DFT results

compound  space group  functional  volume [Å³/atom]
potassium manganese molybdenum oxide (K4MnMo3O12)  P-1  r²SCAN+U  17.7